{"formula": "BiSn", "sg": "Fm-3m", "case": "+1% uniaxial strain along [110]", "xc": "PBE+D3(BJ)", "remark": "doubtful: the k-mesh, or the interpolation on it, may be too coarse", "density of states within about 0.2 eV of the Fermi level [states/eV per atom]": 0.574, "mean Fermi velocity [10⁵ m/s]": 12.87}
{"formula": "WSeTe", "case": "two-dimensional structure, cell parameters taken from TiSeTe", "xc": "GGA-PBE", "theoretical band gap [eV]": 0.68}